Q: What does r2SCAN give for FePt (iron platinum) in Imma?
A: The mass per unit volume is 14.96 g/cm3, the formation energy with respect to competing phases is 28 meV per atom, the atomization energy per atom is 5.49 eV per atom and the DOS at the Fermi level is 0.45 per eV per atom.
In experiments on FePt (tetraferroplatinum, P4/mmm), the density is 15.07 g/cm³.

Q: What does r2SCAN+rVV10 give for BiRu₂O₅ in P2/m?
A: The mass per unit volume is 8.49 g/cm3, the formation energy with respect to competing phases is 103 meV per atom, the atomization energy per atom is 4.90 eV per atom and the DOS at the Fermi level is 0.24 per eV per atom.

Task: estimate the r2SCAN result for TiMo₄Ga₂ in P-1.
Answer: mass per unit volume 8.92 g/cm3, formation energy with respect to competing phases 47 meV per atom, atomization energy per atom 4.93 eV per atom and DOS at the Fermi level 0.55 per eV per atom

Q: What does r2SCAN+rVV10 give for C12N in R-3?
A: The mass per unit volume is 2.36 g/cm3, the formation energy with respect to competing phases is 67 meV per atom and the atomization energy per atom is 7.42 eV per atom.